Simulation summary

| Compound | Symmetry | Case | Method | Remark | Surface energy σ [J m-2] |
|---|---|---|---|---|---|
| (010) BiSb3Se2Te4 surface | Cm | 6.3 Å thin film | DFT (PBEsol) | - | 0.44 |
| (311) face-centered cubic elemental ruthenium surface | - | 11.5 Å thin film | DFT (PBE) | - | 2.93 |
| TaW2 | Fmmm | (001) surface, 20.3 Å film | DFT (PBE) | doubtful: it includes the strain energy of another functional's geometry | 3.31 |
| (100) InAlO3 surface | C2/m | 12.8 Å thin film | SevenNet-l3i5 (machine-learned potential) | - | 0.38 |
| (100) Mg5SSe3Te surface | Imm2 | 6.4 Å thin film | DFT (PBE) | - | 0.44 |
| (001) cubic CsO4Cl surface | F-43m | 16.2 Å thin film | DFT-LDA | doubtful: it includes the strain energy of another functional's geometry | 0.12 |
| (001) θ-CuGa2 surface | - | 17.3 Å thin film | DFT (PBE) | doubtful: it includes the strain energy of another functional's geometry | 0.81 |
| (001) rock salt indium mononitride surface | - | 9.3 Å thin film | DFT (PBEsol) | - | 0.93 |
| (11-20) alpha-lithium metagallate surface | - | 4.3 Å thin film | DFT-LDA | - | 1.98 |
| quicksilver (Hg) | P63/mmc | (11-20) surface plane, 6.5 Å thin film | r2SCAN+D3(BJ)-ATM | - | 0.32 |
| Pb2Sn4Se3Te3 | P2/m | (110) surface, 7.6 Å film | DFT (PBE) | doubtful: it includes the strain energy of another functional's geometry | 0.26 |
| (0001) corundum-type dititanium trioxide surface | - | 4.6 Å thin film | r2SCAN meta-GGA | - | 1.31 |